Computed values

Q: What does HISS give for Ba₂SnTe₃(001) (No. 15) (9.0 Å thick film)?
A: The computed bandgap energy is 2.41 eV.

Q: What does HSE give for Ni₂Ta₃(110) (No. 139) (4.5 Å thick film)?
A: The computed bandgap energy is 0.00 eV.

Q: What does HSE give for the (100) surface of B2NP (P-4m2) (13.0 Å film)?
A: The computed bandgap energy is 1.02 eV.

Task: estimate the HSE result for BrILi₂(110) (No. 122) (8.6 Å thick film).
Answer: computed bandgap energy 5.60 eV

Q: What does GGA-PBEsol give for double perovskite CoMnO₆Y₂(010) (11.1 Å thick film)?
A: The computed bandgap energy is 0.00 eV.

Q: What does GGA-PBEsol give for AuLa₂Ni₂(110) (No. 65) (11.3 Å thick film)?
A: The computed bandgap energy is 0.00 eV.

Task: estimate the r²SCAN result for a (110) film of Al₅Cu₂Ni₂Ru (~8 Å thick, indexed on the ordered crystal's axes, outermost Al replaced by In).
Answer: computed bandgap energy 0.00 eV

Task: estimate the HSE result for Br₂CsFSn(010) (No. 11) (13.1 Å thick film) (remark: doubtful: the cells may differ in a second way, such as a distortion that only some of them made, so their differences needn't come from the stated change).
Answer: computed bandgap energy 3.94 eV

Task: estimate the GGA-PBEsol result for CoCu₂Ni₃(11-20) (No. 156) (4.9 Å thick film).
Answer: computed bandgap energy 0.00 eV

Q: What does LDA give for As₃GeLiSi (No. 9)?
A: The computed bandgap energy is 0.00 eV.

Task: estimate the r²SCAN result for CoNi₃Ru₂(11-20) (No. 156) (6.5 Å thick film).
Answer: computed bandgap energy 0.00 eV

Task: estimate the HSE result for La₃O₆Sc (No. 148).
Answer: computed bandgap energy 5.67 eV

Task: estimate the HSE12s result for the (110) surface of RuRhAlSi (F-43m) (4.2 Å film).
Answer: computed bandgap energy 0.00 eV

Task: estimate the HISS result for Mg₄PdZn₂(0001) (No. 166) (14.4 Å thick film).
Answer: computed bandgap energy 0.00 eV

Q: What does r2SCAN+SOC give for the (001) surface of ZrCuSi (Pnma) (10.8 Å film)?
A: The computed bandgap energy is 0.00 eV.

Q: What does PBEsol+DMFT give for a sheet of AsNi₂Se₂ (No. 194) (1 monolayer)?
A: The computed bandgap energy is 0.00 eV.

Task: estimate the HSE result for As₂In₅N₃ (No. 166).
Answer: computed bandgap energy 0.00 eV

Task: estimate the TM result for HfSbY(100) (No. 129) (8.5 Å thick film).
Answer: computed bandgap energy 0.00 eV

Q: What does LDA give for Al₂Cu₄Ni(11-20) (No. 160) (6.6 Å thick film)?
A: The computed bandgap energy is 0.00 eV.

Task: estimate the LDA result for AlMnRe (No. 107).
Answer: computed bandgap energy 0.00 eV

Task: estimate the HSEsol result for a (110) film of NZr₄ (~11 Å thick, outermost Zr replaced by Ti).
Answer: computed bandgap energy 0.00 eV

Q: What does HSE12 give for PbTe₃(100) (No. 129) (6.7 Å thick film)?
A: The computed bandgap energy is 0.00 eV.

Task: estimate the PBE0 result for antiperovskite Ca₃OSn.
Answer: computed bandgap energy 0.98 eV

Q: What does vdW-DF3-opt1 give for MoTaW₂(010) (No. 71) (8.9 Å thick film)?
A: The computed bandgap energy is 0.00 eV.